1. Cu2 In2 S1 Se4 Zn1 in Cm: MACE-MPA-0 (machine-learned potential) bulk modulus K 55 GPa